Simulation summary

At the AM05 level, Mg₄BiSbN₆ (Cm, No. 8) (remark: doubtful: it includes the strain energy of another functional's geometry) shows an enthalpy of mixing ΔH_mix from the Cmc21 end members Mg₂SbN₃ and Mg₂BiN₃ of 1.900 meV atom⁻¹.